r2SCAN+D3(BJ) run on ZrCl [#164], atomically thin sheet, N = 3 layers finished: density of electronic states g(E) within roughly 0.2 eV on either side of the Fermi level = 0.541 states/eV per atom
SG4 run on Hf3TiPd2 [#99] finished: density of electronic states g(E) within roughly 0.2 eV on either side of the Fermi level = 0.650 states/eV per atom
HSEsol run on Ta3Mo4Cr [P4/mmm], (110) surface, 4.5 Å film finished: density of electronic states g(E) within roughly 0.2 eV on either side of the Fermi level = 0.894 states/eV per atom
r²SCAN run on YAgCu [#107] finished: density of electronic states g(E) within roughly 0.2 eV on either side of the Fermi level = 0.389 states/eV per atom, ⟨v_F⟩ = 5.938 10⁵ m/s